MgZnO₂ [Cm, #8], (010) plane strained biaxially by +2% / GLLB-SC / hole mass (harmonic mean over directions) 1.192 m_e
Li₂TaNbO₆ [R3, #146] / DFT-PBE / hole mass (harmonic mean over directions) 2.125 m_e
willemite-II Si₃N₄, (110) plane strained biaxially by -3% / DFT-PBEsol (remark: doubtful) / hole mass (harmonic mean over directions) 1.224 m_e
Ge₃Si₃N₈ [P3, #143], (112̄0) plane strained biaxially by +1% / DFT-PBEsol / hole mass (harmonic mean over directions) 1.438 m_e / mean in-plane stress, positive in tension 3.818 GPa
KSbO2 [R-3m] / DFT-r2SCAN (remark: doubtful: the gap is so narrow that the bands may be inverted) / hole mass (harmonic mean over directions) 1.901 m_e
Cd₄S₂SeTe [P3m1, #156] / r2SCAN+rVV10 / hole mass (harmonic mean over directions) 0.274 m_e
AgHgAsS3 [Cc] / mBJ / hole mass (harmonic mean over directions) 1.193 m_e
Cd2Zn3S5 [R3m], +2.4% biaxial strain in the (0001) plane / DFT-PBE / hole mass (harmonic mean over directions) 0.367 m_e / energy relative to the unstrained cell 8.759 meV/atom / mean in-plane stress, positive in tension 2.504 GPa